Within MACE-MPA-0 (machine-learned potential), an orthorhombic FeNiSi2(0 1 0) slab (Pmn2_1) (film 15.9 angstroms in thickness) is found to have a surface energy of 2.42 J/m2.